First-principles data

According to MACE-MPA-0 (machine-learned potential), a neutral selenium vacancy defect (v_{Se}) in FeCu₃Se₄ in P4̄3m (relative to the pure elements, supercell of 32 atoms) has an E_f of 1.62 eV.